At the transition-state theory on HSE06-D3(BJ)//r2SCAN+rVV10 level, the etch step (*Ge)2(*GeH)Si(OH) + H2O(g) → (*Ge)2Si(OH)2 + *GeH2 (H2O breaking the Si-Ge dimer bond) on Si0.5Ge0.5(100), with OH on each dimer's Si and H on its Ge, on alternate sides of the row (at the Si that starts bonded to O at 1.66, Ge at 2.39, Ge at 2.39 and Ge at 2.46 Å, whose 2.46 Å bond breaks, 1.22 nm² cell) (remark: r2SCAN+rVV10 missed its lab check on barriers; one random arrangement of the alloy) shows a log10 reaction rate (s⁻¹ per free site, from gas, 1 Torr, 25 °C) of -11.9, a log10 reaction rate (s⁻¹ per free site, from gas, 1 Torr, 250 °C) of -5.9, a log10 reaction rate (s⁻¹ per free site, from gas, 1 Torr, 600 °C) of -2.6, a log10 of the rate constant in s⁻¹ for reaction from the adsorbed state at 25 °C of -9.5, a log10 of the rate constant in s⁻¹ for reaction from the adsorbed state at 250 °C of 0.0 and a log10 of the rate constant in s⁻¹ for reaction from the adsorbed state at 600 °C of 5.0.

At the transition-state theory on RPBE//r2SCAN+rVV10 level, the reaction N-SiH2(NMe2)* + NH3 → N-SiH2(NH2)* + HNMe2 (co-reactant's ligand exchange; following N-H* + SiH2(NMe2)2 → N-SiH2(NMe2)* + HNMe2; the grafted Si is bonded to one NH of the surface) on β-Si3N4(0001) terminated with 6.0 NH2 and 6.0 NH groups per nm² (lateral cell size 1.50 nm²) (remark: r2SCAN+rVV10 missed its lab check on barriers) shows a log10 reaction rate (s⁻¹ per free site, from the gas, 1 Torr, 100 °C) of -18.3, a log10 reaction rate (s⁻¹ per free site, from the gas, 1 Torr, 200 °C) of -13.9, a log10 reaction rate (s⁻¹ per free site, from the gas, 1 Torr, 300 °C) of -11.1 and a log10 reaction rate (s⁻¹ per free site, from the gas, 1 Torr, 400 °C) of -9.0.

At the transition-state theory on ωB97M-V//r2SCAN+rVV10 level, the reaction Ge2H6(g) + H* → GeH3* + GeH4(g) (exchange with a surface group; the molecule's Ge atom gives one of its own H atoms to the leaving group, and takes the surface's) at a surface Sn atom next to Ge on Ge(001) surface with a 2×1 surface unit cell and H termination (lateral cell area of 2.56 nm²) (remark: not checked against measurements; a lower path may exist) shows a base-10 logarithm of the per-site rate (s⁻¹, per free site) of barrier crossing from the gas at 1 Torr and 300 °C of -8.9, a base-10 logarithm of the per-site rate (s⁻¹, per free site) of barrier crossing from the gas at 1 Torr and 400 °C of -7.1, a base-10 logarithm of the per-site rate (s⁻¹, per free site) of barrier crossing from the gas at 1 Torr and 500 °C of -5.7, a log10 of the rate constant in s⁻¹ from the adsorbed state at 300 °C of -1.5, a log10 of the rate constant in s⁻¹ from the adsorbed state at 400 °C of 0.8 and a log10 of the rate constant in s⁻¹ from the adsorbed state at 500 °C of 2.5.

At the transition-state theory on HSE06-D3(BJ)//r2SCAN+rVV10 with a CCSD(T) cluster correction level, the reaction SiH3(g) + H* → SiH4(g) (abstraction by a radical) at a surface C atom on H-covered C(110) diamond (lateral cell area of 1.07 nm²) (remark: r2SCAN+rVV10 missed its lab check on barriers) shows a base-10 logarithm of the per-site rate (s⁻¹, per free site) of barrier crossing from the gas at 1 Torr and 700 °C of 1.9, a base-10 logarithm of the per-site rate (s⁻¹, per free site) of barrier crossing from the gas at 1 Torr and 900 °C of 2.4 and a base-10 logarithm of the per-site rate (s⁻¹, per free site) of barrier crossing from the gas at 1 Torr and 1100 °C of 2.8.

At the transition-state theory on HSE06-D3(BJ)//r2SCAN+rVV10 with a CCSD(T) cluster correction level, the etch step (*O)2SiCl2 + Cl2(g) → (*O)SiCl3 + *OCl (Cl2 breaking the Si-O back bond; once the site has reacted with 1 HCl) on Cl/α-cristobalite SiO2(101) at a coverage of 4.9 nm⁻² (1.63 nm² slab model) (remark: r2SCAN+rVV10 missed its lab check on barriers; a lower path may exist) shows a log10 reaction rate (s⁻¹ per free site, from gas, 1 Torr, 25 °C) of -48.3, a log10 reaction rate (s⁻¹ per free site, from gas, 1 Torr, 250 °C) of -26.8, a log10 reaction rate (s⁻¹ per free site, from gas, 1 Torr, 600 °C) of -15.1, a log10 of the rate constant in s⁻¹ for reaction from the adsorbed state at 25 °C of -42.6, a log10 of the rate constant in s⁻¹ for reaction from the adsorbed state at 250 °C of -19.4 and a log10 of the rate constant in s⁻¹ for reaction from the adsorbed state at 600 °C of -7.1.

According to transition-state theory on r2SCAN+rVV10, the etch step Cl2(g) → Cl (held as an anion, near the surface but with no covalent bond to it) + Cl (on 1 Se) (Cl2 breaking its Cl-Cl bond) on monolayer WSe2 (1.51 nm² cell) (remark: not checked against measurements) has a log10 reaction rate (s⁻¹ per free site, from gas, 1 Torr, 25 °C) of -13.0, a log10 reaction rate (s⁻¹ per free site, from gas, 1 Torr, 250 °C) of -6.2, a log10 reaction rate (s⁻¹ per free site, from gas, 1 Torr, 600 °C) of -2.5, a log10 of the rate constant in s⁻¹ for reaction from the adsorbed state at 25 °C of -7.5, a log10 of the rate constant in s⁻¹ for reaction from the adsorbed state at 250 °C of 1.0 and a log10 of the rate constant in s⁻¹ for reaction from the adsorbed state at 600 °C of 5.5.

At the transition-state theory on rev-vdW-DF2//r2SCAN+rVV10 level, the reaction O-H* + TiCl4 → O-TiCl3* + HCl (first ligand exchange) on germanium (100)-(2×1) surface passivated with one OH and one H per dimer, OH groups in a line on one side of the dimer row (lateral cell area of 1.28 nm²) (remark: r2SCAN+rVV10 missed its lab check on barriers) shows a base-10 logarithm of the per-site rate (s⁻¹, per free site) of barrier crossing from the gas at 1 Torr and 300 °C of 4.1, a base-10 logarithm of the per-site rate (s⁻¹, per free site) of barrier crossing from the gas at 1 Torr and 400 °C of 3.6, a log10 of the rate constant in s⁻¹ from the adsorbed state at 100 °C of 4.9, a log10 of the rate constant in s⁻¹ from the adsorbed state at 200 °C of 6.5, a log10 of the rate constant in s⁻¹ from the adsorbed state at 300 °C of 7.6 and a log10 of the rate constant in s⁻¹ from the adsorbed state at 400 °C of 8.3.

According to transition-state theory on RPBE//r2SCAN+rVV10, the ligand transfer F* + GaCl3 → Cl* + GaFCl2, which hands Cl to a top Zr atom (originally bonded to 6 F) on (-111) surface of β-ZrF4 (A = 1.80 nm² per surface cell) (remark: r2SCAN+rVV10 missed its lab check on barriers; a higher saddle may lie on the way; a lower path may exist; the barrier may be largely the molecule's release from another site) has a log10 of the rate per empty site in s⁻¹ for gas-phase reactant at 1 Torr crossing the barrier at 150 °C of -11.5, a log10 of the rate per empty site in s⁻¹ for gas-phase reactant at 1 Torr crossing the barrier at 250 °C of -9.4 and a log10 of the rate per empty site in s⁻¹ for gas-phase reactant at 1 Torr crossing the barrier at 350 °C of -7.9.

At the transition-state theory on HSE06-D3(BJ)//r2SCAN+rVV10 level, the etch step H2O2(g) → H2O (near the surface, with no covalent bond to it) + O (on the site's neighbour Si and a further Si), with the surface's Si-Si parted (the first reaction of H2O2 near the Si-Si back bond of (*Si)2(*SiH)SiH; biaxially strained by +2%) on H-Si(100) surface (2×1, 1 H on each dimer atom) (1.23 nm² slab model) (remark: r2SCAN+rVV10 missed its lab check on barriers; another bond may react more easily) shows a log10 reaction rate (s⁻¹ per free site, from gas, 1 Torr, 25 °C) of -11.9, a log10 reaction rate (s⁻¹ per free site, from gas, 1 Torr, 250 °C) of -5.8, a log10 reaction rate (s⁻¹ per free site, from gas, 1 Torr, 600 °C) of -2.3, a log10 of the rate constant in s⁻¹ for reaction from the adsorbed state at 25 °C of -6.2, a log10 of the rate constant in s⁻¹ for reaction from the adsorbed state at 250 °C of 1.4 and a log10 of the rate constant in s⁻¹ for reaction from the adsorbed state at 600 °C of 5.5.

At the transition-state theory on RPBE//r2SCAN+rVV10 level, the etch step (*Si)3CH + CH3(g) → (*Si)3C• + CH4(g) (CH3• taking H) on H-terminated 4H-SiC(000-1) (one H per surface C atom) (0.98 nm² slab model) (remark: r2SCAN+rVV10 missed its lab check on barriers; on the hexagonally stacked one of this polytype's two terraces; semilocal DFT tends to lower or remove radicals' barriers) shows a log10 reaction rate (s⁻¹ per free site, from gas, 1 Torr, 25 °C) of -2.2, a log10 reaction rate (s⁻¹ per free site, from gas, 1 Torr, 250 °C) of 0.5 and a log10 reaction rate (s⁻¹ per free site, from gas, 1 Torr, 600 °C) of 2.0.

At the transition-state theory on rev-vdW-DF2//r2SCAN+rVV10 level, the ligand transfer F* + SiCl4 → Cl* + SiFCl3, which hands Cl to a top In atom (originally bonded to 6 F; already with 2 Cl in place of as many F) on InF3 surface with (01-12) orientation (A = 1.17 nm² per surface cell) (remark: r2SCAN+rVV10 missed its lab check on barriers; a higher saddle may lie on the way; the saddle covers only a later part of the step) shows a log10 of the rate per empty site in s⁻¹ for gas-phase reactant at 1 Torr crossing the barrier at 150 °C of -11.4, a log10 of the rate per empty site in s⁻¹ for gas-phase reactant at 1 Torr crossing the barrier at 250 °C of -9.0, a log10 of the rate per empty site in s⁻¹ for gas-phase reactant at 1 Torr crossing the barrier at 350 °C of -7.3, a log10 of the rate constant (s⁻¹) from the adsorbed state at 150 °C of -2.9, a log10 of the rate constant (s⁻¹) from the adsorbed state at 250 °C of 0.1 and a log10 of the rate constant (s⁻¹) from the adsorbed state at 350 °C of 2.1.

According to transition-state theory on r2SCAN+rVV10, the reaction In(CH3)3(g) → In(CH3)2* + CH3* (dissociative adsorption) at the two atoms of one dimer (bare As and bare As) on pristine GaAs(001) c(4×4)β (middle dimer in its block, cell area 1.28 nm²) (remark: this method missed its lab check on barriers) has a base-10 logarithm of the per-site rate (s⁻¹, per free site) of barrier crossing from the gas at 1 Torr and 400 °C of -4.5, a base-10 logarithm of the per-site rate (s⁻¹, per free site) of barrier crossing from the gas at 1 Torr and 550 °C of -3.7, a base-10 logarithm of the per-site rate (s⁻¹, per free site) of barrier crossing from the gas at 1 Torr and 700 °C of -3.1, a log10 of the rate constant in s⁻¹ from the adsorbed state at 400 °C of 3.4, a log10 of the rate constant in s⁻¹ from the adsorbed state at 550 °C of 4.9 and a log10 of the rate constant in s⁻¹ from the adsorbed state at 700 °C of 6.0.

At the transition-state theory on r2SCAN+rVV10 level, the ligand transfer F* + Ga(CH3)3 → CH3* + GaF(CH3)2, which hands CH3 to a top Sn atom (originally bonded to 6 F) on SnF4(001) (1.65 nm² cell) (remark: this method missed its lab check on barriers) shows a log10 of the rate per empty site in s⁻¹ for gas-phase reactant at 1 Torr crossing the barrier at 150 °C of -0.2, a log10 of the rate per empty site in s⁻¹ for gas-phase reactant at 1 Torr crossing the barrier at 250 °C of -0.3 and a log10 of the rate per empty site in s⁻¹ for gas-phase reactant at 1 Torr crossing the barrier at 350 °C of -0.4.

According to transition-state theory on rev-vdW-DF2//r2SCAN+rVV10, the reaction O-H* + InCp → O-In* + CpH (first ligand exchange) on hydroxylated monoclinic HfO2(-111), with 2.3 terminal OH and 2.3 bridging OH per nm² (1.31 nm² cell) (remark: r2SCAN+rVV10 missed its lab check on barriers; other bonds change too) has a log10 reaction rate (s⁻¹ per free site, from the gas, 1 Torr, 100 °C) of 2.8, a log10 reaction rate (s⁻¹ per free site, from the gas, 1 Torr, 200 °C) of 2.6, a log10 reaction rate (s⁻¹ per free site, from the gas, 1 Torr, 300 °C) of 2.5, a log10 reaction rate (s⁻¹ per free site, from the gas, 1 Torr, 400 °C) of 2.5, a log10 of the rate constant (s⁻¹) for reaction from the adsorbed state at 100 °C of 5.8 and a log10 of the rate constant (s⁻¹) for reaction from the adsorbed state at 200 °C of 7.4.

According to transition-state theory on HSE06-D3(BJ)//r2SCAN+rVV10, the reaction O-Ta(NMe2)4* + H2O → O-Ta(NMe2)3(OH)* + HNMe2 (co-reactant's ligand exchange; following O-H* + Ta(NMe2)5 → O-Ta(NMe2)4* + HNMe2; the grafted Ta is bonded to one O of the surface) on (0001) surface of α-Al2O3, hydroxylated with 15.3 bridging OH per nm² (lateral cell size 1.37 nm²) (remark: r2SCAN+rVV10 missed its lab check on barriers; a higher saddle may lie on the way) has a log10 reaction rate (s⁻¹ per free site, from the gas, 1 Torr, 100 °C) of -0.9, a log10 reaction rate (s⁻¹ per free site, from the gas, 1 Torr, 200 °C) of -0.4, a log10 reaction rate (s⁻¹ per free site, from the gas, 1 Torr, 300 °C) of -0.1, a log10 reaction rate (s⁻¹ per free site, from the gas, 1 Torr, 400 °C) of 0.1, a log10 of the rate constant (s⁻¹) for reaction from the adsorbed state at 100 °C of 2.0 and a log10 of the rate constant (s⁻¹) for reaction from the adsorbed state at 200 °C of 4.1.

At the transition-state theory on HSE06-D3(BJ)//r2SCAN+rVV10 level, the reaction O-SnI3* + H2O → O-SnI2(OH)* + HI (co-reactant's ligand exchange; following O-H* + SnI4 → O-SnI3* + HI; the grafted Sn is bonded to two O of the surface; one surface proton has also moved) on hydroxylated wurtzite ZnO(0001), with 5.6 bridging OH per nm² (1.08 nm² cell) (remark: r2SCAN+rVV10 missed its lab check on barriers; other bonds change too; the barrier may be largely the molecule's release from another site; the polar slab has an unscreened field; the saddle may be that of another motion) shows a base-10 logarithm of the per-site rate (s⁻¹, per free site) of barrier crossing from the gas at 1 Torr and 300 °C of -12.1, a base-10 logarithm of the per-site rate (s⁻¹, per free site) of barrier crossing from the gas at 1 Torr and 400 °C of -9.9, a log10 of the rate constant in s⁻¹ from the adsorbed state at 100 °C of -24.9, a log10 of the rate constant in s⁻¹ from the adsorbed state at 200 °C of -16.8, a log10 of the rate constant in s⁻¹ from the adsorbed state at 300 °C of -11.5 and a log10 of the rate constant in s⁻¹ from the adsorbed state at 400 °C of -7.7.

At the transition-state theory on HSE06-D3(BJ)//r2SCAN+rVV10 level, the ligand transfer F* + Zn(CH3)2 → CH3* + ZnF(CH3), which hands CH3 to a top La atom (originally bonded to 9 F) on LaF3 surface with (0001) orientation (A = 1.33 nm² per surface cell) (remark: r2SCAN+rVV10 missed its lab check on barriers; a lower path may exist; the products lie above the transition state) shows a log10 of the rate per empty site in s⁻¹ for gas-phase reactant at 1 Torr crossing the barrier at 150 °C of -13.1, a log10 of the rate per empty site in s⁻¹ for gas-phase reactant at 1 Torr crossing the barrier at 250 °C of -10.3, a log10 of the rate per empty site in s⁻¹ for gas-phase reactant at 1 Torr crossing the barrier at 350 °C of -8.4, a log10 of the rate constant (s⁻¹) from the adsorbed state at 150 °C of -9.4, a log10 of the rate constant (s⁻¹) from the adsorbed state at 250 °C of -5.1 and a log10 of the rate constant (s⁻¹) from the adsorbed state at 350 °C of -2.1.

At the transition-state theory on RPBE//r2SCAN+rVV10 level, the etch step PF3(g) → F (on 2 Mo) + PF2 (near the surface, with no covalent bond to it) (PF3 breaking its P-F bond) on MoS2 monolayer missing one top S in every 16 (1.40 nm² slab model) (remark: not checked against measurements; its electronic state is in doubt) shows a log10 reaction rate (s⁻¹ per free site, from gas, 1 Torr, 25 °C) of -33.6, a log10 reaction rate (s⁻¹ per free site, from gas, 1 Torr, 250 °C) of -18.1 and a log10 reaction rate (s⁻¹ per free site, from gas, 1 Torr, 600 °C) of -9.7.

At the transition-state theory on HSE06-D3(BJ)//r2SCAN+rVV10 level, the reaction H2 → H* + H* (dissociative adsorption) on InAs(110) surface, no adsorbates or surface termination groups (lateral cell area of 1.57 nm²) (remark: r2SCAN+rVV10 missed its lab check on barriers) shows a base-10 logarithm of the per-site rate (s⁻¹, per free site) of barrier crossing from the gas at 1 Torr and 100 °C of -14.8, a base-10 logarithm of the per-site rate (s⁻¹, per free site) of barrier crossing from the gas at 1 Torr and 200 °C of -10.8, a base-10 logarithm of the per-site rate (s⁻¹, per free site) of barrier crossing from the gas at 1 Torr and 300 °C of -8.2 and a base-10 logarithm of the per-site rate (s⁻¹, per free site) of barrier crossing from the gas at 1 Torr and 400 °C of -6.3.

According to transition-state theory on r2SCAN+rVV10, the reaction Si2H6(g) + H* → SiH3* + SiH4(g) (exchange with a surface group; the molecule's Si atom bonds to the surface group's H atom, and the rest of the molecule stays on the surface) at a surface P atom on H/GaP(001)-(2×2) (one H per dimer, 1.18 nm² cell) (remark: not checked against measurements) has a log10 reaction rate (s⁻¹ per free site, from the gas, 1 Torr, 400 °C) of -7.0, a log10 reaction rate (s⁻¹ per free site, from the gas, 1 Torr, 550 °C) of -5.1, a log10 reaction rate (s⁻¹ per free site, from the gas, 1 Torr, 700 °C) of -3.8, a log10 of the rate constant (s⁻¹) for reaction from the adsorbed state at 400 °C of 0.2, a log10 of the rate constant (s⁻¹) for reaction from the adsorbed state at 550 °C of 2.6 and a log10 of the rate constant (s⁻¹) for reaction from the adsorbed state at 700 °C of 4.2.

At the transition-state theory on RPBE//r2SCAN+rVV10 level, the ligand transfer F* + SiHCl(CH3)2 → H* + SiFCl(CH3)2, which hands H to a top Zn atom (originally bonded to 5 F) on ZnF2 surface with (110) orientation (A = 1.65 nm² per surface cell) (remark: r2SCAN+rVV10 missed its lab check on barriers; a lower path may exist; the barrier may be largely the molecule's release from another site) shows a log10 of the rate per empty site in s⁻¹ for gas-phase reactant at 1 Torr crossing the barrier at 150 °C of -19.0, a log10 of the rate per empty site in s⁻¹ for gas-phase reactant at 1 Torr crossing the barrier at 250 °C of -15.4 and a log10 of the rate per empty site in s⁻¹ for gas-phase reactant at 1 Torr crossing the barrier at 350 °C of -12.9.

At the transition-state theory on r2SCAN+rVV10 level, the reaction O-H* + InMe3 → O-InMe2* + CH4 (first ligand exchange) on hydroxylated rutile SnO2(110), with 4.7 terminal OH and 4.7 bridging OH per nm² (1.29 nm² cell) (remark: this method missed its lab check on barriers; other bonds change too; sensitive to the slab's thickness) shows a base-10 logarithm of the per-site rate (s⁻¹, per free site) of barrier crossing from the gas at 1 Torr and 400 °C of 4.2, a log10 of the rate constant in s⁻¹ from the adsorbed state at 100 °C of 9.5, a log10 of the rate constant in s⁻¹ from the adsorbed state at 200 °C of 9.8, a log10 of the rate constant in s⁻¹ from the adsorbed state at 300 °C of 10.0 and a log10 of the rate constant in s⁻¹ from the adsorbed state at 400 °C of 10.2.